Computed values

formula; symmetry; functional; remark; result
BaPtSb; I4₁md, #109; r²SCAN+rVV10; -; "Im ε_inter at ħω = 0.5 eV 19; Im ε_inter at ħω = 0.75 eV 22; Im ε_inter at ħω = 1 eV 16; Im ε_inter at ħω = 1.25 eV 12; Im ε_inter at ħω = 1.5 eV 16; Im ε_inter at ħω = 2 eV 7.5"
thallium(I) selenide; P3̄m1, #164; r²SCAN+rVV10; -; d_NN(Tl–Se) 3.03 Å
Li₂La₂O₂TeSe; P4mm, #99; r2SCAN meta-GGA; -; "n-type DOS effective mass 0.73 m0; effective density of states for electrons at T = 300 K 1.6e+19 cm⁻³; energy of the next conduction band above the lowest one 0.11 eV; hole effective mass 0.70 m0; valence-band density-of-states effective mass 5.2 m0; effective density of states in the valence band at 300 K 3e+20 cm⁻³"
TiPd₂Au₂; C2/m, #12; r2SCAN meta-GGA; metallic, and in good metals electrons carry most of the heat; "ratio of bulk modulus to shear modulus 3.04; P-wave velocity V_P 4.31 km/s; transverse speed of sound 2.06 km/s; v_m 2.32 km/s; Debye temp. 274 K; theoretical minimum κ_L 0.74 W/m·K"
Sc₅PTe₅; C2/m, #12; r²SCAN+rVV10; -; "optical dielectric constant (real part, 633 nm) 9.8; ε″(633 nm) 6.7"
Na₂Pd₃S₄; Fddd, #70; r2SCAN meta-GGA; -; "hole effective mass along the a axis 1.6 m0; b-axis hole mass m_h,b 1.6 m0; hole effective mass along the c axis 7.5 m0"
SrMg₆In₂; P4/mmm, #123; r2SCAN meta-GGA; -; "In quadrupolar coupling constant C_Q (absolute value) 92.9 MHz; max. NQR freq. (In) 15.5 MHz"
Y3Ni5Si; Imma; r2SCAN meta-GGA; -; "width of the hyperbolic region 0.00 eV; absorptive part ε_2 of the interband dielectric function averaged from 800 to 2500 nm 42"
MgZrRh₂; P4/mmm, #123; r2SCAN meta-GGA; -; "partial DOS of Zr 4d states at E_F per eV and Zr atom 0.26; partial DOS of Rh 4d states at E_F per eV and Rh atom 0.30"
betaII-lithium manganese silicate; -; r²SCAN+U; -; electron effective mass 0.51 m0
Hf₃BSe₃; P2₁/m, #11; r2SCAN meta-GGA; -; "⟨V_Bader⟩(Hf) 13.3 Å3; ⟨V_Bader⟩(B) 17.5 Å3; ⟨V_Bader⟩(Se) 27.8 Å3"
NaLiZnH₄; Cmcm, #63; r²SCAN shifted to the HSE06 gap; -; "refractive index along the a axis at 589 nm 1.84; index of refraction along b at a wavelength of 589 nm 1.84; refractive index along the c axis at 589 nm 1.82"
Tl₂PbFeBr₆; P1̄, #2; HSE06 hybrid DFT; -; size of the largest magnetic moment inside any iron atomic sphere 3.61 μ_B
Y6Co2Sb; Immm; r2SCAN meta-GGA; -; Fermi-level DOS including spin-orbit effects 0.55 per eV per atom
HfCo₃B₂; P6/mmm, #191; r2SCAN meta-GGA; -; heat of formation -0.49 eV atom⁻¹
Fe3Rh; P4/mmm; r2SCAN meta-GGA; -; "Im ε_inter at ħω = 0.5 eV 49; Im ε_inter at ħω = 0.75 eV 51; Im ε_inter at ħω = 1 eV 34; Im ε_inter at ħω = 1.25 eV 30; Im ε_inter at ħω = 1.5 eV 25; Im ε_inter at ħω = 2 eV 26"
LaZn₃As₃; P6₃/mmc, #194; r2SCAN meta-GGA; -; "occupied As 4s band center relative to the valence band maximum -11.05 eV; 4p orbital population per As atom (occupied states) 4.4; occupied As 4p band center relative to the valence band maximum -2.80 eV"
Ca₂Ag₃Ga; Cm, #8; r2SCAN meta-GGA; -; resistivity–mean free path product along the worst axis 26.9 ×10⁻¹⁶ Ω m²
La₆SbAs₃S₂; C2/m, #12; r²SCAN+rVV10; metallic, and in good metals electrons carry most of the heat; "ratio of bulk modulus to shear modulus 1.71; P-wave velocity V_P 4.65 km/s; transverse speed of sound 2.67 km/s; v_m 2.96 km/s; Debye temp. 287 K; theoretical minimum κ_L 0.59 W/m·K"
Ag₄Zn₇Al; Cm, #8; r2SCAN meta-GGA; -; C46 8.5 GPa
AgHfGeO5; C2/c; r2SCAN meta-GGA; -; "n-type DOS effective mass 12 m0; effective density of states for electrons at T = 300 K 1.1e+21 cm⁻³; energy separation to the next conduction band of the same spin 0.00 eV; hole effective mass 8.5 m0; valence-band density-of-states effective mass 9.4 m0; effective density of states in the valence band at 300 K 7.2e+20 cm⁻³"
Y2Rh5GaB2; P4/mbm; r2SCAN meta-GGA; -; "partial DOS of Y 4d states at E_F per eV and Y atom 0.26; partial DOS of Rh 4d states at E_F per eV and Rh atom 0.31; partial DOS of Ga 4s states at E_F per eV and Ga atom 0.016; partial DOS of Ga 4p states at E_F per eV and Ga atom 0.23; partial DOS of B 2p states at E_F per eV and B atom 0.16"
HfTa₅C₆; C2/m, #12; r2SCAN meta-GGA; metallic, and in good metals electrons carry most of the heat; "ratio of bulk modulus to shear modulus 1.43; P-wave velocity V_P 6.65 km/s; transverse speed of sound 4.00 km/s; v_m 4.42 km/s; Debye temp. 587 K; theoretical minimum κ_L 1.6 W/m·K"
ZnPaCl₆; C2/m, #12; r²SCAN+rVV10 shifted to the HSE06 gap; -; "n(0) 1.82; electronic dielectric constant 3.29; n(589 nm) 1.84; double refraction at long wavelengths 0.062; birefringence at a wavelength of 589 nm 0.069; constringence 39"